Calculated properties

Compound, Space group, Case, Theory, Remark, Result
CoSi, P213, "free-standing 1.75 nm thick (100) film, 32 atomic layers, both faces Co/Si-terminated and cut 0.87 Å above the next Co/Si layer, with 5.2 F atoms/nm² adsorbed in an ordered layer on the top face, 300 K, current along the more conductive in-plane <100> axis", RPBE on rescaled r2SCAN geometries, not checked against measurements; functionals differ widely on its moments, G_ball/W (ΔE_F = -0.2 eV) 6.24 G₀/nm; G_ball/W (ΔE_F = -0.1 eV) 4.89 G₀/nm; G_ball/W (ΔE_F = +0.1 eV) 4.27 G₀/nm; G_ball/W (ΔE_F = +0.2 eV) 4.20 G₀/nm
VSi2, P6222, "free-standing 0.41 nm thick (10-11) film, 9 atomic layers, both faces Si-terminated and cut 0.60 Å above the next Si layer, 300 K, current along [1-210]", RPBE on rescaled r2SCAN geometries, not checked against measurements, G_ball/W (ΔE_F = -0.2 eV) 2.08 G₀/nm; G_ball/W (ΔE_F = -0.1 eV) 2.17 G₀/nm; G_ball/W (ΔE_F = +0.1 eV) 1.77 G₀/nm; G_ball/W (ΔE_F = +0.2 eV) 2.21 G₀/nm
tungsten (W), Im-3m, "free-standing (110) slab, 1.12 nm thick,, slab of 5 atomic layers, ordered F adlayer (7 atoms/nm²) on the top surface, 300 K, transport along [1-1-1]", r²SCAN, not checked against measurements, width-normalized ballistic conductance 13.4 G₀/nm; ballistic electrical conductance divided by cross-section area 0.925 ×10¹⁵ S/m²; Sharvin conductance per unit area relative to the bulk value 1.11; σ/σ_bulk (same constant τ) 0.799; ballistic conductance normalized to the clean-film value in the same crystallographic direction 0.816
tantalum mononitride (TaN), Fm-3m, "free-standing (111) slab, 1.14 nm thick,, 9 atomic layers thick, Ta-terminated top and bottom, current in the [10-1] direction at 300 K", PBEsol on rescaled r2SCAN geometries, not checked against measurements, width-normalized ballistic conductance 14.2 G₀/nm; ballistic electrical conductance divided by cross-section area 0.970 ×10¹⁵ S/m²; Sharvin conductance per unit area relative to the bulk value 0.582; σ/σ_bulk (same constant τ) 0.335
ScAl, Pm-3m, "free-standing (100) slab, 0.84 nm thick,, 5 atomic layers thick, Al-terminated top and bottom, current in the [010] direction at 300 K", RPBE on rescaled r2SCAN geometries, not checked against measurements, width-normalized ballistic conductance 4.91 G₀/nm; ballistic electrical conductance divided by cross-section area 0.446 ×10¹⁵ S/m²; Sharvin conductance per unit area relative to the bulk value 1.18; σ/σ_bulk (same constant τ) 1.34
ditungsten nitride (W2N), I41/amd, "free-standing (001) slab, 0.79 nm thick,, 12 atomic layers, W planes terminating both faces, slab boundary 0.14 Å above the next N layer, 300 K, current along the in-plane ⟨100⟩ axis of lower conductance", RPBE on rescaled r2SCAN geometries, not checked against measurements, width-normalized ballistic conductance 4.82 G₀/nm; ballistic electrical conductance divided by cross-section area 0.471 ×10¹⁵ S/m²; Sharvin conductance per unit area relative to the bulk value 0.533; σ/σ_bulk (same constant τ) 0.408